| Compound | Symmetry | System | Theory | Remark | Result |
|---|---|---|---|---|---|
| (Ca, Ti) co-doped layered hexagonal GaN with 16.7% Ca and 16.7% Ti on the cation sites, layers held flat | - | clamped to the wurtzite phase's (0001) plane at +2% biaxial strain, one quasi-random Ga32Ca8Ti8N48 cell | HSE06 on r2SCAN+rVV10 geometries | not checked against measurements | highest filled level relative to the wurtzite film's (aligned at the anions) 0.25 eV; lowest empty level relative to the wurtzite film's (aligned at the anions) -0.32 eV |
| amorphous In-Zn-O with In:Zn = 2:1 | - | O atom (bonded to 4 In; 3.12 Å from the defect) at an O vacancy (charge 0; the missing O was bonded to 3 In and 1 Zn; nearest metals In at 1.2 Å, In at 2.2 Å, In at 2.4 Å, Zn at 2.6 Å and In at 3.6 Å) | DFT (r2SCAN) | such values missed their lab check; a learned potential made the glass; it may ionize in a larger cell | quadrupole coupling C_Q of ¹⁷O 2.65 MHz; field-gradient asymmetry η 0.49 |
| first activated complex formed as HF breaks the Si–N bond of Si(OH)3–NHSiH3 (a cluster mimicking silicon nitride) in aqueous medium | - | 2 further explicit waters, etchant at 1 mol/L, associative path; at this point: Si-F forms | B3LYP-D4/C-PCM | - | Si-N distance (bond to the leaving group) 1.853 Å; magnitude of the imaginary frequency 105 cm-1; Si-F distance (forming bond) 2.557 Å; angle between the forming bond and the bond to the leaving group 171 degrees |
| MgZn7Se8 | F-43m | Be on the Mg site (Be_Mg), an ordered alloy | hybrid DFT (HSE06) | - | only stable charge 0.00 e |